At the HSE06 on r2SCAN+rVV10 geometries level, a 3-layer stack of WSi2N4 in AbBcBbA CaAbAaC AcCbCcA stacking (stacking sequence read from the bottom up, capital letters denote anions) (remark: not checked against measurements) shows a calculated band gap of 2.55 eV. At the LAK on r2SCAN geometries level, an O atom (bonded to 2 In and 1 Ga at 1.91 to 2.14 Å) in a-InGaZnO₄ at a low density of 4.75 g/cm³ (defect-free quenched configuration #2) (remark: such values missed their lab check; a learned potential made the glass) shows a quadrupole coupling C_Q of ¹⁷O of 3.87 MHz. According to ωB97M-V//ωB97X-D3(BJ), the gas-phase dissociation TiCpF2⁺ → TiCpF + F⁺ (remark: not checked against measurements) has a dissociation energy at 0 K of 15.70 eV. According to r2SCAN on HSE06 geometries, Co incorporated on the In sublattice (CoIn) in bixbyite In₂O₃ [#206] (charge 0, spin 2, on the In site with 6 O at a mean 2.18 Å, about S6 symmetry, nucleus: O with 1 Co at 2.06 Å and 3 In at 2.16 to 2.23 Å, 2.06 Å from the atom with the most spin, mean of 6 alike) (remark: in a test radical the isotropic part was over 25% off the all-electron value) has an isotropic ¹⁷O hyperfine coupling a of -14.1 MHz and an axial ¹⁷O hyperfine coupling b (A∥ = a + 2b) of -4.29 MHz. According to LAK on r2SCAN geometries, an H atom (of a hydroxyl; nearest O at 1.003 and 1.70 Å; its O has Ga at 1.88 Å (which has 4 O), Zn at 1.98 Å (4 O), Zn at 2.24 Å (5 O)) at interstitial H (charge +1; as a hydroxyl; nearest metals Ga at 2.4 Å, Zn at 2.5 Å, Zn at 2.5 Å, Zn at 2.6 Å and Zn at 2.8 Å) in non-crystalline Ga-Zn oxide of metal composition Ga:Zn = 1:2 (remark: such values missed their lab check, which had only other elements; a learned potential made the glass; includes a lasting rearrangement of the glass) has a quadrupole coupling C_Q of ²H of 0.185 MHz and a field-gradient asymmetry η of 0.07. At the RPBE level, interstitial C at the asymmetric 40.5° grain boundary (5 -14 3)/(-5 -13 6) (Σ23) in bcc Mo (site ranked 52 of 82 from the most stable by a learned potential, 0.66 solute atoms per nm²) (remark: not checked against measurements) shows a segregation energy from its most stable site in bulk Mo (negative if bound) of -0.89 eV. According to DFT (r2SCAN), F on O's site next to interstitial H in HfSiO4 [I41/amd] (charge 0, C1 symmetry, atom: the defect's H, with 1 Si as neighbours) has a single-atom (Einstein) wavenumber (stiffest axis, with all other atoms held) of 2320 cm-1, a single-atom (Einstein) wavenumber (middle axis, with all other atoms held) of 1364 cm-1 and a single-atom (Einstein) wavenumber (softest axis, with all other atoms held) of 739 cm-1. At the RPBE on r2SCAN geometries level, Si on Ni's site at the antiphase boundary on (110) in NiAl [Pm-3m] (with a shift of 1/2[1-11], after sliding sideways from the ideal structure) (remark: not checked against measurements) shows a segregation energy (on the site nearest the fault plane, negative if bound) of -0.667 eV. According to ωB97M-V//r2SCAN+rVV10, the reaction Si2H6(g) + H* → SiH3* + SiH4(g) (exchange with a surface group; the molecule's Si atom gives one of its own H atoms to the leaving group, and takes the surface's) at a surface Ge atom on H-covered Ge(111) (1.25 nm² cell) (remark: not checked against measurements; a higher saddle may lie on the way) has an activation barrier (from the adsorbed state) of 1.68 eV, a transition-state energy (relative to the separated reactants) of 1.41 eV, a reverse barrier (from the adsorbed products) of 2.09 eV and an overall barrier (largest rise from any state to a later one, desorption included) of 1.68 eV. According to rev-vdW-DF2//r2SCAN+rVV10, the reaction H2O(g) → O(surface) + H2(g) on Cu(110) slab, initially bare, with O surface coverage of 22.3 atoms per square nanometre (surface unit cell of 0.72 nm²) (remark: r2SCAN+rVV10 missed its lab check; a rebuilt layer, which a real surface needn't reach; r2SCAN+rVV10's magnetism here may be an artefact) has a mean reaction energy (from zero up to this coverage) of 0.98 eV. At the rev-vdW-DF2 level, Cr(CO)6 adsorbed on Ru(0001), with a quarter layer of O in hcp hollows (2×2) (coverage 0.99 per nm², intact) (remark: not checked against measurements; at best metastable, as a reacted form is lower in r2SCAN+rVV10) shows an adsorption energy (negative if bound) of -2.61 eV. According to r2SCAN+rVV10, an unsupported 8-cation-layer ZrO₂ (1̄01) slab cleaved from the monoclinic P21/c phase (1 NH₃ adsorbed on each surface per 35 Å² cell) (remark: not checked against measurements) has a mean bond length of NH3 bound to 1 cation (at the surface) of 2.40 Å, a mean Bader charge of NH3 bound to 1 cation (at the surface) of 0.05 e, a mean bond length of O bound to 2 cations (at the surface) of 2.06 Å, a mean Bader charge of O bound to 2 cations (at the surface) of -1.30 e, a mean bond length of O bound to 3 cations (at the surface) of 2.12 Å and a mean Bader charge of O bound to 3 cations (at the surface) of -1.32 e.